Simulation summary

According to DFT (r2SCAN), three-coordinated Ge defect (2 × Ge, 1 × O neighbors) near the interface of Ge(001) with GeO2 (0.8 Å into the Ge from interface 1) (remark: one site in one model; shallow levels aren't counted) has an equilibrium charge state at EF = E_VBM of Ge of 0.00 e and an equilibrium defect charge for the Fermi level at EC of Ge of -1 e.